* Sn_5/4H-SiC(0001) with each topmost Si atom capped by one H, most favorable lying-down configuration: r2SCAN+rVV10 (remark: the flat form may be barely stable, or a saddle) shortest Sn-Sn internuclear distance in the cluster 2.83 Å, distance to the nearest surface H atom 2.80 Å, qB(cluster) 0.08 e, total Hirshfeld spin moment of the cluster 2.0 μB, adhesion energy relative to the free cluster frozen in its supported geometry (positive = bound) 0.64 eV